First-principles data

| Crystal | Symmetry | Case | Theory | Remark | Result | experimental value |
|---|---|---|---|---|---|---|
| cadmium indate (CdIn₂O₄) | I4₁/amd, #141 | substitutional N on the O site (N(O)), 1 in 16 | DFT (PBEsol) | doubtful | energy of substitution 4.84 eV | - |
| germanium telluride (GeTe) | P4/nmm, #129 | - | PET-OMat-S (machine-learned potential) | - | ΔEf -0.08 eV/atom | GeTe (R3m): formation enthalpy = -32.64 kJ/mol (298 K) |
| Cd4S3Se | P3m1 | neutral S interstitial, 32-atom cell, from the pure elements | DFT (PBE) | - | energy of formation 1.54 eV | - |
| (010)-oriented VScGe₂Si₂ surface | Amm2, #38 | 7.3 Å film | DFT (PBEsol) | - | vacuum work function 4.47 eV | - |
| Ni₁₇Th₂ | P6₃/mmc, #194 | neutral Ni vacancy (V(Ni)) (14-fold site), 38-atom cell | DFT (r2SCAN) | - | electronic density of states near the Fermi level (within about 0.4 eV) 1.041 states/eV per atom; spin polarization near the Fermi level -61.25 %; total magnetic moment per cell 14.51 μ_B; maximum atom-resolved spin moment 0.711 μ_B | - |
| HfSSe | C2/m, #12 | freestanding sheet, 3 layers | r2SCAN+D3(BJ) | - | hole conductivity effective mass (directional harmonic mean) 0.207 m₀ | - |
| ordered Sn₀.₅Ge₀.₅Te | R3m, #160 | - | DFT (PBEsol) | - | cell volume per atom 28.6 Å³/atom | - |
| GeSi₂O₆ | C2, #5 | - | rigid-ion Morse (force field) | - | cell volume per atom 13.7 Å³/atom | - |